MoO2(acac)2 adsorbed on Mo(321) precovered with 9.0 NH per nm², 1.67 nm² cell, acac: acetylacetonate by rev-vdW-DF2 (remark: this method missed its lab check on clean surfaces; the layer rearranges into a higher form than its reference, and a lower one may exist; an adsorbed state may be short-lived; the search may have missed a lower arrangement of the layer; it binds differently on the clean surface) -> adsorption energy penalty vs. the clean surface (positive = weaker binding) 3.37 eV